DFT results

Within ωB97M-V/SMD//B3LYP-D4, aqueous-phase Ge-O bond scission by H3PO4 in the SiGe oxide model cluster Ge(OH)3-OSiH3 (2 additional explicit water molecules, 1 M etchant, associative mechanism) (remark: this method missed its lab check) is found to have a Gibbs energy of the reactant complex relative to the separated reactants (25 °C) of 19.2 kJ/mol, a Gibbs energy of the first transition state relative to the separated reactants (Ge-O forms, 25 °C) of 21.4 kJ/mol, a Gibbs energy of the first intermediate relative to the separated reactants (adduct, 25 °C) of 10.7 kJ/mol, a Gibbs energy of the second intermediate relative to the separated reactants (adduct, 25 °C) of 37.8 kJ/mol, a Gibbs energy of the third transition state relative to the separated reactants (Ge-O breaks, 25 °C) of 39.7 kJ/mol and a Gibbs energy of the product complex relative to the separated reactants (25 °C) of 15.9 kJ/mol.
Within r²SCAN-D4/SMD//B3LYP-D4, Cl2 oxidation of the Si–H bond of the Si model cluster Si(SiH3)3–H in water (3 further explicit waters, etchant at 1 mol/L) (remark: this method missed its lab check) is found to have a Gibbs energy of the reactant complex relative to the separated reactants (25 °C) of 30.2 kJ/mol and a Gibbs energy of the product complex relative to the separated reactants (25 °C) of -278.9 kJ/mol.
Within PBE0-D3(BJ)/SMD//B3LYP-D4, the aqueous cleavage of the Ge-Ge bond of Ge(OGeH3)(GeH3)2-GeH3 (a cluster model of germanium under its native oxide) by water (+3 explicit H2O, pure H2O, associative) (remark: this method missed its lab check) is found to have a Gibbs energy of the reactant complex relative to the separated reactants (25 °C) of 7.0 kJ/mol, a Gibbs energy of the first intermediate relative to the separated reactants (adduct, 25 °C) of 127.1 kJ/mol, a Gibbs energy of the second transition state relative to the separated reactants (Ge-Ge breaks, 25 °C) of 139.0 kJ/mol, a Gibbs energy of the second intermediate relative to the separated reactants (with the bond broken and a new group on the center, 25 °C) of 130.6 kJ/mol and a Gibbs energy of the product complex relative to the separated reactants (25 °C) of 26.0 kJ/mol.
Within ωB97M-V/C-PCM//B3LYP-D4, Si–Si bond scission by NH2O⁻ in water for the silicon model cluster SiH2(OH)–SiH3 (3 additional explicit water molecules, 1 M etchant, associative mechanism) (remark: this method missed its lab check) is found to have a Gibbs energy of the reactant complex relative to the separated reactants (25 °C) of -24.6 kJ/mol, a Gibbs energy of the first transition state relative to the separated reactants (Si-O forms, 25 °C) of 5.7 kJ/mol, a Gibbs energy of the first intermediate relative to the separated reactants (adduct, 25 °C) of -13.7 kJ/mol, a Gibbs energy of the second transition state relative to the separated reactants (Si-Si breaks, 25 °C) of 0.6 kJ/mol, a Gibbs energy of the second intermediate relative to the separated reactants (with the bond broken and a new group on the center, 25 °C) of -22.4 kJ/mol and a Gibbs energy of the third transition state relative to the separated reactants (H transfer, 25 °C) of -13.3 kJ/mol.
Within LC-ωPBE-D3(BJ)/SMD//B3LYP-D4, Si-Si bond breaking in SiH2-Si by H2O with H3PO4 assistance, edge site, ten-atom Si cage with H termination, (100)-face cluster model, aqueous (direct mechanism with no adduct intermediate, 3 additional explicit waters, etchant concentration 1 mol/L) (remark: this method missed its lab check) is found to have a Gibbs energy of the reactant complex relative to the separated reactants (25 °C) of 33.6 kJ/mol, a Gibbs energy of the first transition state relative to the separated reactants (Si-O forms, Si-Si breaks and 2 H transfers, 25 °C) of 137.1 kJ/mol, a Gibbs energy of the intermediate relative to the separated reactants (with the bond broken and a new group on the center, 25 °C) of 131.1 kJ/mol, a Gibbs energy of the second transition state relative to the separated reactants (2 H transfers, 25 °C) of 139.9 kJ/mol and a Gibbs energy of the product complex relative to the separated reactants (25 °C) of -6.8 kJ/mol.
the SiF2–NH linkage (Si–N) in the cyclic silicon nitride cluster SiF2NH(SiH2NH)3 cleaved by water in aqueous solution (+3 explicit H2O, pure H2O, associative) was studied in ωB97M-V/C-PCM//B3LYP-D4 (remark: this method missed its lab check), where its Gibbs energy of the reactant complex relative to the separated reactants (25 °C) equals 25.8 kJ/mol, its Gibbs energy of the first transition state relative to the separated reactants (Si-O forms, 25 °C) equals 44.4 kJ/mol, its Gibbs energy of the first intermediate relative to the separated reactants (adduct, 25 °C) equals 27.9 kJ/mol, its Gibbs energy of the second transition state relative to the separated reactants (H transfer, 25 °C) equals 45.7 kJ/mol, its Gibbs energy of the second intermediate relative to the separated reactants (adduct, 25 °C) equals 26.5 kJ/mol and its Gibbs energy of the third transition state relative to the separated reactants (H transfer, 25 °C) equals 39.7 kJ/mol.
Within r²SCAN-D4/SMD//B3LYP-D4, the Si(NH2)2(OH)-NHSiH3 + H3O⁺ acid hydrolysis reaction in water (Si–N cleavage, silicon nitride cluster model) (1 extra explicit H2O, 1 M etchant, associative mechanism) (remark: this method missed its lab check; with so few waters the separated reactants lie too high, so the etchant seems too reactive) is found to have a Gibbs energy of the reactant complex relative to the separated reactants (25 °C) of -39.1 kJ/mol, a Gibbs energy of the first transition state relative to the separated reactants (Si-O forms, 25 °C) of -21.9 kJ/mol, a Gibbs energy of the first intermediate relative to the separated reactants (adduct, 25 °C) of -32.5 kJ/mol, a Gibbs energy of the second transition state relative to the separated reactants (2 H transfers, 25 °C) of -13.7 kJ/mol, a Gibbs energy of the second intermediate relative to the separated reactants (adduct, 25 °C) of -95.9 kJ/mol and a Gibbs energy of the third transition state relative to the separated reactants (2 H transfers, 25 °C) of -12.4 kJ/mol.
Within LC-ωPBE-D3(BJ)/SMD//B3LYP-D4, H3O⁺-promoted acid hydrolysis of the Si-Br bond of the halogen-etched Si model cluster Si(SiH3)3-Br in water (1 extra explicit H2O, 1 M etchant, associative mechanism) (remark: this method missed its lab check; with so few waters the separated reactants lie too high, so the etchant seems too reactive) is found to have a Gibbs energy of the reactant complex relative to the separated reactants (25 °C) of 37.6 kJ/mol, a Gibbs energy of the intermediate relative to the separated reactants (adduct, 25 °C) of 83.3 kJ/mol and a Gibbs energy of the product complex relative to the separated reactants (25 °C) of 84.1 kJ/mol.
aqueous Si-O scission with the H3PO4/H3O⁺ pair as the etchant (Si(OSiH3)2(OH)-OH cluster for SiO2) (extra explicit H2O: 3, etchant: 1 mol/L, preassociated, mechanism: associative) was studied in ωB97M-V/SMD//B3LYP-D4 (remark: this method missed its lab check), where its Gibbs energy of the reactant complex relative to the separated reactants (25 °C) equals 29.6 kJ/mol, its Gibbs energy of the first transition state relative to the separated reactants (Si-O forms, 25 °C) equals 68.7 kJ/mol, its Gibbs energy of the first intermediate relative to the separated reactants (adduct, 25 °C) equals 49.0 kJ/mol, its Gibbs energy of the second intermediate relative to the separated reactants (adduct, 25 °C) equals 58.0 kJ/mol, its Gibbs energy of the second transition state relative to the separated reactants (Si-O breaks, 25 °C) equals 58.9 kJ/mol and its Gibbs energy of the product complex relative to the separated reactants (25 °C) equals 17.0 kJ/mol.
the aqueous cleavage of the Y-O bond of Y(OH)2(H2O)-OSi(OH)3 (a cluster model of a silicate of Y) by acid hydrolysis with H3O⁺ (3 further explicit waters, etchant at 1 mol/L, hydrolysis) was studied in r²SCAN-D4/SMD//B3LYP-D4 (remark: this method missed its lab check; includes the metal's uptake of water; the metal may hold too few waters; forms with a further bridge, which can be much lower, were left out), where its Gibbs energy of the reactant complex relative to the separated reactants (25 °C) equals -98.8 kJ/mol and its Gibbs energy of the product complex relative to the separated reactants (25 °C) equals -84.9 kJ/mol.
the reaction of H3O⁺(aq) with the ScN model cluster Sc(OH)F(H2O)-NHSc(OH)2(H2O) that hydrolyzes the Sc–N bond (3 additional explicit water molecules, 1 M etchant, hydrolysis) was studied in PBE0-D3(BJ)/SMD//B3LYP-D4 (remark: this method missed its lab check; includes the metal's uptake of water; the metal may hold too few waters; forms with a further bridge, which can be much lower, were left out), where its Gibbs energy of the reactant complex relative to the separated reactants (25 °C) equals -103.6 kJ/mol, its Gibbs energy of the transition state relative to the separated reactants (Sc-N breaks and H transfer, 25 °C) equals -53.4 kJ/mol and its Gibbs energy of the product complex relative to the separated reactants (25 °C) equals -163.9 kJ/mol.
Within LC-ωPBE-D3(BJ)/SMD//B3LYP-D4, the aqueous cleavage of the Ti-O bond of Ti(OH)3-OTi(OH)3 (a cluster model of TiO2) by F⁻ (no further explicit waters, etchant at 1 mol/L, a path on which the metal first binds the new group) (remark: this method missed its lab check; includes the metal's uptake of water; the metal may hold too few waters; with so few waters the separated reactants lie too high, so the etchant seems too reactive; forms with a further bridge, which can be much lower, were left out) is found to have a Gibbs energy of the reactant complex relative to the separated reactants (25 °C) of -66.2 kJ/mol, a Gibbs energy of the first transition state relative to the separated reactants (Ti-F forms, 25 °C) of -45.5 kJ/mol, a Gibbs energy of the intermediate relative to the separated reactants (with the bond whole and a new group other than water on the metal, 25 °C) of -87.4 kJ/mol, a Gibbs energy of the second transition state relative to the separated reactants (Ti-O breaks, 25 °C) of -40.2 kJ/mol and a Gibbs energy of the product complex relative to the separated reactants (25 °C) of -61.7 kJ/mol.
the wet-chemical oxidation of silicon by an aqueous HCl/H2O2 mixture as modeled at the Si-Si bond of the Si(SiH3)2F-SiH3 cluster (1 mol dm⁻³ preassociated etchant, 3 further water molecules treated explicitly, oxidation in one elementary step) was studied in ωB97M-V/SMD//B3LYP-D4 (remark: this method missed its lab check), where its Gibbs energy of the reactant complex relative to the separated reactants (25 °C) equals 12.8 kJ/mol, its Gibbs energy of the transition state relative to the separated reactants (2 Si-O bonds form, Si-Si breaks, O-O breaks and 2 H transfers, 25 °C) equals 103.4 kJ/mol and its Gibbs energy of the product complex relative to the separated reactants (25 °C) equals -508.1 kJ/mol.
Within r²SCAN-D4/SMD//B3LYP-D4, the aqueous oxidation of the Si-Ge bond of Si(OH)2-Ge on an edge of a ten-atom cage cut from silicon and capped with H, as on a (100) face, with Si elsewhere (a cluster model of SiGe) by HO2⁻ (3 further explicit waters, etchant at 1 mol/L, multistep oxidation) (remark: this method missed its lab check) is found to have a Gibbs energy of the reactant complex relative to the separated reactants (25 °C) of -29.3 kJ/mol, a Gibbs energy of the first transition state relative to the separated reactants (Si-O forms, 25 °C) of 13.2 kJ/mol, a Gibbs energy of the intermediate relative to the separated reactants (adduct, 25 °C) of -22.9 kJ/mol, a Gibbs energy of the second transition state relative to the separated reactants (Ge-O forms, Si-Ge breaks, O-O breaks and H transfer, 25 °C) of -27.8 kJ/mol and a Gibbs energy of the product complex relative to the separated reactants (25 °C) of -455.3 kJ/mol.
Within PBE0-D3(BJ)/SMD//B3LYP-D4, the aqueous oxidation of the Si-Si bond of SiH(OSiH3)(SiH3)-SiH3 (a cluster model of silicon's native oxide) by ClO⁻ (single-step oxidation in 1 M etchant, 3 extra water molecules treated explicitly) (remark: this method missed its lab check) is found to have a Gibbs energy of the reactant complex relative to the separated reactants (25 °C) of 34.7 kJ/mol, a Gibbs energy of the transition state relative to the separated reactants (2 Si-O bonds form, Si-Si breaks and O-Cl breaks, 25 °C) of 49.1 kJ/mol and a Gibbs energy of the product complex relative to the separated reactants (25 °C) of -443.6 kJ/mol.
Within ωB97M-V/SMD//B3LYP-D4, the aqueous cleavage of the Ge-O bond of Ge(OGeH3)2(OH)-OGeH3 (a cluster model of GeO2) by F⁻ (3 further explicit waters, etchant at 1 mol/L, associative path) (remark: this method missed its lab check) is found to have a Gibbs energy of the reactant complex relative to the separated reactants (25 °C) of 24.5 kJ/mol, a Gibbs energy of the first transition state relative to the separated reactants (Ge-F forms, 25 °C) of 32.1 kJ/mol, a Gibbs energy of the first intermediate relative to the separated reactants (adduct, 25 °C) of 18.0 kJ/mol, a Gibbs energy of the second transition state relative to the separated reactants (2 H transfers, 25 °C) of 72.4 kJ/mol, a Gibbs energy of the second intermediate relative to the separated reactants (adduct, 25 °C) of 72.4 kJ/mol and a Gibbs energy of the third intermediate relative to the separated reactants (adduct, 25 °C) of 73.0 kJ/mol.
Within LC-ωPBE-D3(BJ)/SMD//B3LYP-D4, the aqueous cleavage of the Si-O bond of Si(OSiH3)(CH3)2-OSiH3 (a cluster model of a low-k organosilicate) by HF with H3PO4 (3 further explicit waters, etchant at 1 mol/L, its parts already together, associative path) (remark: this method missed its lab check) is found to have a Gibbs energy of the reactant complex relative to the separated reactants (25 °C) of 29.0 kJ/mol, a Gibbs energy of the first transition state relative to the separated reactants (Si-F forms and H transfer, 25 °C) of 83.6 kJ/mol, a Gibbs energy of the intermediate relative to the separated reactants (adduct, 25 °C) of 81.8 kJ/mol and a Gibbs energy of the product complex relative to the separated reactants (25 °C) of 14.3 kJ/mol.
the aqueous cleavage of the Si-Si bond of SiF3-SiH2OH (a cluster model of silicon) by F⁻ (3 further explicit waters, etchant at 1 mol/L, associative path) was studied in ωB97M-V/SMD//B3LYP-D4 (remark: this method missed its lab check), where its Gibbs energy of the reactant complex relative to the separated reactants (25 °C) equals 3.5 kJ/mol, its Gibbs energy of the first transition state relative to the separated reactants (Si-F forms, 25 °C) equals 6.1 kJ/mol, its Gibbs energy of the first intermediate relative to the separated reactants (adduct, 25 °C) equals -32.1 kJ/mol, its Gibbs energy of the second transition state relative to the separated reactants (Si-O forms, Si-Si breaks and H transfer, 25 °C) equals 47.7 kJ/mol, its Gibbs energy of the second intermediate relative to the separated reactants (with the bond broken and a new group on the center, 25 °C) equals 19.2 kJ/mol and its Gibbs energy of the third transition state relative to the separated reactants (4 H transfers, 25 °C) equals 32.5 kJ/mol.
In–N bond cleavage in In(OH)2(H2O)-NHIn(OH)2(H2O) (a cluster model of InN) by HCl in aqueous solution (3 more waters included explicitly, 1 mol dm⁻³ etchant with its components already associated, metal first takes up the new ligand) was studied in ωB97M-V/C-PCM//B3LYP-D4 (remark: this method missed its lab check; includes the metal's uptake of water; the metal may hold too few waters; forms with a further bridge, which can be much lower, were left out), where its Gibbs energy of the reactant complex relative to the separated reactants (25 °C) equals -117.1 kJ/mol, its Gibbs energy of the first transition state relative to the separated reactants (In-Cl forms, 25 °C) equals -99.1 kJ/mol, its Gibbs energy of the intermediate relative to the separated reactants (with the bond whole and a new group other than water on the metal, 25 °C) equals -142.9 kJ/mol, its Gibbs energy of the second transition state relative to the separated reactants (In-N breaks and H transfer, 25 °C) equals -79.9 kJ/mol and its Gibbs energy of the product complex relative to the separated reactants (25 °C) equals -156.3 kJ/mol.
Within LC-ωPBE-D3(BJ)/SMD//B3LYP-D4, HF-mediated Si–N bond cleavage in the Si(OH)3-NH2 cluster model of SiN_x in water (6 additional explicit water molecules, 1 M etchant, associative mechanism) (remark: this method missed its lab check) is found to have a Gibbs energy of the reactant complex relative to the separated reactants (25 °C) of -9.5 kJ/mol, a Gibbs energy of the first transition state relative to the separated reactants (Si-F forms, 25 °C) of 24.0 kJ/mol, a Gibbs energy of the intermediate relative to the separated reactants (adduct, 25 °C) of -39.7 kJ/mol, a Gibbs energy of the second transition state relative to the separated reactants (Si-N breaks and H transfer, 25 °C) of -15.1 kJ/mol and a Gibbs energy of the product complex relative to the separated reactants (25 °C) of -40.2 kJ/mol.
Si-Si back-bond oxidation of edge Si(OH)F-Si on an H-saturated Si10 cluster mimicking a (100) silicon face, by H2O2 and HCl in water (nonconcerted oxidation, 3 additional explicit H₂O, 1 M preformed etchant complex) was studied in PBE0-D3(BJ)/SMD//B3LYP-D4 (remark: this method missed its lab check), where its Gibbs energy of the reactant complex relative to the separated reactants (25 °C) equals 9.3 kJ/mol, its Gibbs energy of the intermediate relative to the separated reactants (adduct, 25 °C) equals 58.7 kJ/mol, its Gibbs energy of the second transition state relative to the separated reactants (Si-O forms, Si-Si breaks, O-O breaks and 2 H transfers, 25 °C) equals 64.9 kJ/mol and its Gibbs energy of the product complex relative to the separated reactants (25 °C) equals -498.1 kJ/mol.
Within ωB97M-V/C-PCM//B3LYP-D4, the aqueous cleavage of the Ge-Ge bond of GeH2-Ge on an edge of a ten-atom cage cut from germanium and capped with H, as on a (100) face (a cluster model of germanium) by HF2⁻ (3 further explicit waters, etchant at 1 mol/L, direct path with no adduct) (remark: this method missed its lab check) is found to have a Gibbs energy of the reactant complex relative to the separated reactants (25 °C) of 40.9 kJ/mol, a Gibbs energy of the intermediate relative to the separated reactants (with the bond broken and a new group on the center, 25 °C) of 131.4 kJ/mol, a Gibbs energy of the second transition state relative to the separated reactants (H transfer, 25 °C) of 139.9 kJ/mol and a Gibbs energy of the product complex relative to the separated reactants (25 °C) of 62.4 kJ/mol.
Within ωB97M-V/SMD//B3LYP-D4, the aqueous In(OH)F(H2O)-OIn(OH)2(H2O) + H2O2 reaction (In–O cleaved, etchant O–O bond preserved, In2O3 cluster model) (microsolvated by 3 extra waters, 1 mol/L etchant, metal binds the entering ligand first) (remark: this method missed its lab check; includes the metal's uptake of water; the metal may hold too few waters; forms with a further bridge, which can be much lower, were left out) is found to have a Gibbs energy of the reactant complex relative to the separated reactants (25 °C) of -60.5 kJ/mol, a Gibbs energy of the first transition state relative to the separated reactants (In-O forms, 25 °C) of -37.0 kJ/mol, a Gibbs energy of the intermediate relative to the separated reactants (with the bond whole and a new group other than water on the metal, 25 °C) of -58.8 kJ/mol, a Gibbs energy of the second transition state relative to the separated reactants (In-O breaks, 25 °C) of -15.0 kJ/mol and a Gibbs energy of the product complex relative to the separated reactants (25 °C) of -33.8 kJ/mol.
Within LC-ωPBE-D3(BJ)/SMD//B3LYP-D4, Si–O bond cleavage in SiF3-OSiH3 (a cluster model of SiO2) by H3PO4 in aqueous solution (6 additional explicit water molecules, 1 M etchant, associative mechanism) (remark: this method missed its lab check) is found to have a Gibbs energy of the reactant complex relative to the separated reactants (25 °C) of 40.2 kJ/mol, a Gibbs energy of the first transition state relative to the separated reactants (Si-O forms, 25 °C) of 46.9 kJ/mol, a Gibbs energy of the first intermediate relative to the separated reactants (adduct, 25 °C) of 9.3 kJ/mol, a Gibbs energy of the second transition state relative to the separated reactants (Si-O forms, 25 °C) of 26.9 kJ/mol, a Gibbs energy of the second intermediate relative to the separated reactants (adduct, 25 °C) of -2.0 kJ/mol and a Gibbs energy of the third transition state relative to the separated reactants (3 H transfers, 25 °C) of 15.1 kJ/mol.